According to PBEsol, orthorhombic SnGeSi4 in Pmma, orthorhombic (superlattice, 2/2 stacking) (remark: doubtful) has a θD from the mean sound velocity of 422.8 K. According to PBEsol, NbTiN2 in P-3m1 has a mean atomic volume of 10.2 A^3/atom. According to PBEsol, Sr2Pd4As2SbP in P4mm (1 + 1 superlattice) has a DOS within ~0.4 eV of EF of 0.451 states/eV per atom. At the revPBE+D3(BJ)+SOC level, an isolated sheet of CdI2 (2L, parallel, top-layer I over bottom-layer Cd) shows a calculated VBM–CBM gap of 1.95 eV. According to rev-vdW-DF2, an isolated sheet of WTe2 has a VBM depth below vacuum of 4.95 eV. According to LAK, monoclinic TaVNb2C2N2 in Pm, monoclinic (superlattice, 2/2 stacking) has a DOS within ~0.4 eV of EF of 0.557 states/eV per atom. According to GW (G0W0@PBE), triclinic InGaAl2As3Sb in P1, triclinic (superlattice, 1/1 stacking) has a calculated VBM–CBM gap of 1.23 eV. At the LDA level, Ag4TiSe4 in I-42m shows a directionally averaged hole effective mass (harmonic mean) of 1.597 mₑ. According to PBE+D3(BJ), an isolated sheet of SbNbC2 (two monolayers stacked with a 180° twist, antimony above carbon) has a lattice parameter a of 3.391 Å, an average nearest-neighbour interatomic distance of 2.094 Å, a thickness between the outermost atoms of 10.92 Å and an interlayer separation d (center to center) of 7.251 Å. According to PBEsol, ZrSnS3Te in P2 (2 + 2 superlattice) has a mean atomic volume of 30.4 A^3/atom. At the r2SCAN level, trigonal WVS2Te2 in P3m1, trigonal (remark: doubtful: it includes the strain energy of another functional's geometry) shows an enthalpy of formation of -0.53 eV/atom. At the PBEsol level, monoclinic Ge2STe in Cm, monoclinic shows an enthalpy of formation of -0.18 eV/atom. At the r2SCAN+D3(BJ) level, trigonal In3GaTeSeS2 in P3m1, trigonal (superlattice, 2/2 stacking) shows an enthalpy of formation of -0.62 eV/atom. According to MACE-MPA-0+D3(BJ) (machine-learned potential), a sheet of BiSbSe2Te (two layers, parallel, Se over Bi) has an adhesion energy between the two layers of 0.360 J m-2. According to LDA, tetragonal TiSnO4 in P-421m, tetragonal (superlattice, 2/2 stacking) has a modulus of rigidity (Hill average) of 102.7 GPa, a Young's modulus E in the Hill approximation of 266.4 GPa, a VRH Poisson's ratio of 0.297, a polycrystalline P-wave velocity of 7.804 km/s, a polycrystalline shear wave velocity of 4.192 km/s and a θD from the mean sound velocity of 628.2 K. According to PBE, tetragonal AlAg in P4/mmm, tetragonal (superlattice, 3/3 stacking) has a calculated VBM–CBM gap of 0.00 eV. According to PBE+D3(BJ), Hf2S2TeSe in P3m1 (1 + 1 superlattice) has a mean atomic volume of 23.9 A^3/atom. At the PBE level, tetragonal HfZrSiGeO8 in I-4, tetragonal (superlattice, 1/1 stacking) shows a calculated VBM–CBM gap of 4.34 eV. At the r2SCAN level, B2 CsBr shows a lattice parameter a of 4.324 Å, a ρ of 4.372 g/cm3, an average nearest-neighbour interatomic distance of 3.744 Å and a mean interatomic distance between cesium and its 8 nearest neighbouring atoms of 3.744 Å. Measurements on it find a = 4.286 Å (CsCl type, 298 K) and a density of 4.4 g/cm³ (CsCl type). At the PET-OMat-S (machine-learned potential) level, CaMgAsBr in Pmm2 shows an enthalpy of formation of -1.08 eV/atom. At the MACE-MPA-0 (machine-learned potential) level, FeRuCo2Ni2 in Pm (1 + 1 superlattice) shows a mean atomic volume of 11.7 A^3/atom. According to PET-OMat-S (machine-learned potential), tetragonal AlInMnNi in P4mm, tetragonal (superlattice, 1/1 stacking) has a compression modulus of 104 GPa. According to LDA, monoclinic NbMoS4 in Cm, monoclinic (remark: doubtful: it includes the strain energy of another functional's geometry) has an enthalpy of formation of -1.15 eV/atom. According to GFN1-xTB (tight binding), rhombohedral Al2AsP in R3m, rhombohedral (superlattice, 1/1 stacking) has a mean atomic volume of 21.4 A^3/atom.